Simulation summary

hybrid DFT (HSE06) run on PtNi₂ (001) surface in I4₁/amd, 11.0 Å film finished: calculated bandgap = 0.0 eV
HSEsol run on AgBr (silver bromide), thin film exposing the (110) face, about 14 Å thick finished: calculated bandgap = 1.9 eV
DFT (PBEsol) run on Ta₅Se₄ in I4/m finished: calculated bandgap = 0.0 eV
r2SCAN+SOC run on Pd₃Cu₇ (100) surface in C2/m, 19.3 Å film finished: calculated bandgap = 0.0 eV